Calculated properties

r2SCAN, from the optical spectrum run on W4Mo5 (space group I4/mmm) finished: intraband plasma frequency = 7.60 eV
Boltzmann equation in PET-MAD, on a structure that the potential relaxed and DFT didn't run on La4Ga6O15 (space group Ima2), temperature: 300 finished: mean LTC at 300 K (phonon Boltzmann equation, machine-learned force field) = 1.19 W/(m·K), largest principal value of the lattice thermal conductivity tensor at 300 K (machine learning interatomic potential, phonon BTE) = 1.42 W/(m·K), lattice thermal conductivity along the least conductive direction at 300 K (BTE, machine-learned potential) = 0.99 W/(m·K), max/min LTC anisotropy at 300 K (MLIP-BTE) = 1.43, mean phonon thermal conductivity κph at 300 K for isotopically pure material (Boltzmann transport, machine-learned force field) = 1.19 W/(m·K), MLIP-BTE average phonon linewidth normalized by frequency at 300 K = 4.55 %
the Boltzmann equation for a metal (on r2SCAN's electron-phonon coupling, with PBEsol's spin-orbit correction) run on ZrTa2B4 (space group Immm) finished: electron MFP at 300 K (r²SCAN, incl. SOC correction if any) = 24.5 nm, resistivity due to electron-phonon scattering at 300 K = 12.14 μΩ cm, r2SCAN resistivity of a square wire of width 8 nm at 300 K, including any spin-orbit correction = 34.9 μΩ cm, electron Drude lifetime τD at T = 300 K from r2SCAN, with spin–orbit correction if any = 31.3 fs, ratio of worst-direction to best-direction resistivity in r2SCAN, after any SOC correction = 1.29, phonon-limited resistivity at 300 K along the most conductive direction (r2SCAN, with any spin-orbit correction) = 10.55 μΩ cm
hybrid DFT (HSE06) run on TlICl4 (space group I4/mcm) finished: computed smallest valence-to-conduction band separation at the same k-point = 2.78 eV
hybrid DFT (HSE06) run on B2 samarium monotelluride finished: theoretical density = 8.22 g cm⁻³; vs expt.: SmTe (NaCl type, Fm-3m): density 6.4391 g/cm³ (powder, 300 K, X-ray diffraction)
DFT (r2SCAN) run on TmIr2P2 (space group P4/nmm) finished: heat of formation = -1.07 eV/atom
hybrid DFT (HSE06) run on EuGd2S4 (space group I-42d) (remark: without scattering by spins, k-mesh untested) finished: lattice contribution to the a-axis thermal conductivity at 300 K (HSE06 + BTE) = 1.51 W/(m·K), b-axis lattice thermal conductivity at 300 K (HSE06, phonon BTE) = 1.51 W/(m·K), c-axis κl at T = 300 K obtained by solving the BTE at the HSE06 level = 1.36 W/(m·K), κL,avg (300 K, isotopically pure, BTE, HSE06) = 1.46 W/(m·K), lattice thermal conductivity along the most conductive direction at 300 K from the Boltzmann transport equation with HSE06 = 1.51 W/(m·K)
Boltzmann equation in r2SCAN+rVV10 run on Li2CdSnS4 (space group Pmn21) finished: r2SCAN BTE coherent share of κ_lat at 300 K = 2.00 %, κph anisotropy ratio (max/min, 300 K, r2SCAN-BTE) = 2.40, lowest directional κL at 300 K (r2SCAN, phonon BTE) = 3.12 W/(m·K), mean fractional phonon linewidth ⟨Γ/ω⟩ at T = 300 K from vdW-corrected r²SCAN = 1.3 %, average lattice thermal conductivity at 300 K from the Boltzmann transport equation with r2SCAN = 5.35 W/(m·K)
r2SCAN+rVV10 run on Cd4TeSe2S (space group I-42m) finished: highest Γ-point phonon frequency without LO–TO splitting = 270 cm-1, relative contribution of the strongest band to the total infrared intensity = 27 %, band strength A of the most intense infrared absorption = 417 km/mol per formula unit, ΣI_IR/V (all modes) = 6.79 km/mol per Å³
DFT (r2SCAN) run on Ba3Au2Sn3 (space group Cmcm) finished: theoretical density = 7.16 g cm⁻³, decomposition energy (negative if stable) = 43 meV/atom, cohesive energy = 3.62 eV/atom, N(EF) = 0.73 per eV per atom
ensemble Monte Carlo (on r2SCAN's valleys corrected by HSE06, with an input set by hand) run on MgBe2P2 (space group P-3m1), bands: hse06, direction: fastest, kelvin: 300, field: 100, length: 50, alpha: 0.37 (remark: with an input chosen by hand, with couplings borrowed from higher states) finished: average electron transit velocity for the first 50 nm traveled in a 100 kV/cm field = 1.64 10⁷ cm/s, μe along the field (Monte Carlo) = 400 cm²/Vs
r2SCAN+rVV10 run on Hf3CBi (space group Pm-3m) finished: total magnetic moment per atom = 0.00 μ_B/atom
strained cells' stresses (r2SCAN) run on In5P3S3 (space group Cm), temperature: 900, bands: hse06, carriers: electrons, doping: 19 finished: longitudinal modulus CL as entered in AMSET = 72 GPa
DFT (r2SCAN) run on calcite-type indium borate finished: total magnetic moment per atom = 0.00 μ_B/atom
Boltzmann equation in r2SCAN+rVV10 run on EuCd2I6 (space group P-31m), temperature: 300 finished: mean ratio of phonon line width to phonon frequency at 300 K (DFT-BTE, r2SCAN) = 7.43 %, r2SCAN BTE coherent share of κ_lat at 300 K = 16.69 %
r2SCAN+rVV10 run on Ge3Te4 (space group R-3m) finished: volume = 27.2 Å³/atom
r2SCAN+rVV10 run on Y5Ga2Sb2 (space group Cmce) finished: bulk elastic modulus = 68 GPa
DFT (r2SCAN) run on Ba2In2O5 (space group Ima2) finished: static dielectric constant ε0 = 14.3
r2SCAN+U run on Pr2NiO4 (space group I4/mmm) finished: shear elastic modulus = 83 GPa, Young's modulus E = 214 GPa
DFT (r2SCAN) run on Li3ScIn4 (space group R-3m) finished: theoretical density = 5.40 g cm⁻³, decomposition energy (negative if stable) = 30 meV/atom, cohesive energy = 2.69 eV/atom, N(EF) = 0.35 per eV per atom
anisotropic Eliashberg theory in r2SCAN run on Y2In3 (space group Fdd2) finished: anisotropic Eliashberg Tc (r2SCAN, with any spin-orbit correction) = 0.4 K
DFT (r2SCAN) run on Ta6GaC4 (space group Cmcm) finished: volume = 12.8 Å³/atom
DFT (PBEsol) run on SrCaSi (space group Pnma), carriers: holes, per-atom: 0.1 finished: critical temperature for superconductivity with p-type doping of 0.1 holes per atom = 0.3 K, anisotropic Tc at a doping of 0.1 holes per atom = 0.3 K, EPC constant λ for p-type doping of 0.1 holes/atom = 0.36, logarithmically averaged phonon frequency ωln for hole doping of 0.1 per atom = 12.1 meV
DFT (r2SCAN) run on La3Ga5SnO14 (space group P3) finished: heat of formation = -2.65 eV/atom
an independent-particle absorption spectrum (r2SCAN, shifted to HSE06's gap) run on Zn8Te7Se (space group P-42m) finished: absorption onset (α = 1 μm⁻¹) = 2.25 eV, static birefringence Δn (IPA) = 0.001, polarization-dependent absorption edge shift = 0.00 eV, n(0) (IPA) = 2.70, ε∞ (IPA) = 7.27, photovoltaic efficiency limit for an absorber thickness of 100 nm = 9.4 %
r2SCAN+rVV10 run on Nd2RuAl3 (space group P63/mmc), (21-30) face finished: WF = 3.33 eV
hybrid DFT (HSE06) run on InAlN2 (space group P3m1) finished: total magnetic moment per atom = 0.00 μ_B/atom
r2SCAN+U run on Mn(BF4)F (space group C2/c) finished: volume = 13.1 Å³/atom
r2SCAN, from the Fermi surface run on Mo3Ni (space group Pm-3n) finished: average plasma frequency ωp = 4.92 eV
DFT (r2SCAN) run on LaMg2P2 (space group P-3m1) finished: volume = 22.2 Å³/atom
Boltzmann equation in the hybrid HSE06, with Sr's mass set to 40.1 run on LiSrAs (space group Pnma), temperature: 300, mass of: Sr, mass: 40.1 finished: wave-like tunneling fraction of κL at 300 K from the HSE06 Boltzmann transport equation with one element's atomic mass altered = 6.00 %, 4ph share of the total scattering rate of heat-carrying phonons at 300 K (HSE06 phonon BTE, mass substitution on one element) = 12.0 %, Λ50% of κL accumulation (300 K, BTE, HSE06, one element's mass changed) = 17.3 nm, lattice thermal conductivity along the a axis at 300 K from the Boltzmann transport equation using HSE06, with the mass of one element altered = 2.89 W/(m·K), lattice thermal conductivity along the b axis at 300 K from the Boltzmann transport equation in HSE06 with the atomic mass of one element changed = 4.16 W/(m·K), κph parallel to c at 300 K from the Peierls–Boltzmann equation at the HSE06 level, with one element assigned a different mass = 2.46 W/(m·K)
DFT (r2SCAN) run on Mn3CrSe6 (space group R-3), (11-26) face finished: surface energy σ = 0.38 J/m²